First-principles data

## IrLa₂O₆ in P2₁/c, No. 14
r²SCAN results
formation enthalpy: -2.48 eV per atom